First-principles data

[r2SCAN ΔSCF on r2SCAN+rVV10 geometries] fluorinated (-111) surface of monoclinic HfO2 with 18.3 F atoms per nm², N atom (bonded to 2 C and Zr; one of 2 alike) of intact adsorbed ZrCp(NMe2)3, coverage = 0.76/nm2 (remark: its lab check passed, but had no case like this; the surface is metastable, as it has a lower form; partly dissociated, with a bond stretched by over 18%; a bond of the surface opens): core-level N 1s binding energy (from the vacuum level of the adsorbate-free surface, calibrated to one measured line) = 404.32 eV
[r2SCAN+rVV10] Ge(100)-2×1 with each dimer capped by one OH and one H and all OH aligned along one side of the row, etch step (*Ge)2(*GeH)Ge(OH) + H2O(g) + H2O(g) → (*Ge)(*GeH)Ge(OH)2 + *GeH + H2O(g) (H2O breaking the Ge-Ge back bond, with a second H2O as the proton's relay), the Ge whose 2.45 Å bond is severed, initially bonded to O (1.80 Å) and Ge (2.44, 2.45, 2.52 Å), simulation cell of 1.28 nm²: lower bound on the transition state's imaginary frequency = 894 cm-1